SnGeSi2O8 (Cmmm)
functional: PBEsol
formation enthalpy: -2.17 eV/atom

quaternary Heusler MnCoNiSn (F-43m)
functional: HSE06
formation enthalpy: -0.39 eV/atom

RbCdYBr5Cl (P1)
functional: LDA
remark: doubtful: it includes the strain energy of another functional's geometry
formation enthalpy: -1.81 eV/atom

YAgS2 (P-3m1)
functional: PET-OMAD-S+D3(BJ) (machine-learned potential)
formation enthalpy: -1.44 eV/atom

Al2Ga4As3Sb3 (P3m1)
functional: r2SCAN+SOC
remark: doubtful: it includes the strain energy of another functional's geometry
formation enthalpy: -0.35 eV/atom

V4C3 (Cmmm)
functional: r2SCAN
remark: doubtful: two programs disagree under PBEsol
formation enthalpy: -0.63 eV/atom

CaMg2Se3 (Immm)
functional: SCAN+rVV10
formation enthalpy: -1.69 eV/atom

Cu2HgGeS2Se2 (Fmm2)
functional: r2SCAN
formation enthalpy: -0.34 eV/atom

CaAg2GeS4 (I222)
functional: r2SCAN+D3(BJ)
formation enthalpy: -0.88 eV/atom

Ir3PtCu4 (P4/mmm)
functional: r2SCAN
formation enthalpy: 0.17 eV/atom

Ti4In3 (P6/mmm)
functional: SCAN+rVV10
formation enthalpy: -0.15 eV/atom

Cu2TiTe3 (Imm2)
functional: r2SCAN
formation enthalpy: -0.33 eV/atom

BaSr3Mg2Sb4 (Cm)
functional: LDA
formation enthalpy: -0.96 eV/atom

W2Mo2Se5Te3 (P3m1)
functional: optB88-vdW
remark: doubtful: it includes the strain energy of another functional's geometry
formation enthalpy: -0.39 eV/atom

Al4AsSbBi2 (P2/m)
functional: LDA
formation enthalpy: 0.01 eV/atom

Rb3AuBr2 (Immm)
functional: HSE06
formation enthalpy: -1.35 eV/atom

Mg4SnSe5 (Immm)
functional: PBEsol
formation enthalpy: -1.06 eV/atom

ZnAl2GeO6 (R3)
functional: MACE-MPA-0 (machine-learned potential)
formation enthalpy: -2.41 eV/atom

Sr2ScRuO6 (Fm-3m)
functional: LDA
remark: not the ground state; doubtful
formation enthalpy: -2.89 eV/atom

Ti2VMo9 (Immm)
functional: HSE06
formation enthalpy: -0.09 eV/atom

caesium hexafluorobromate (R-3m)
functional: PET-MAD-S 1.6 (machine-learned potential)
formation enthalpy: -1.64 eV/atom

NaAlSnSe4 (I-4)
functional: LDA
formation enthalpy: -0.69 eV/atom

SrMg2P2O8 (R-3)
functional: SevenNet-0 (machine-learned potential)
formation enthalpy: -2.73 eV/atom

BiSb3S4TeSe (Cm)
functional: LDA
remark: doubtful: it includes the strain energy of another functional's geometry
formation enthalpy: -0.31 eV/atom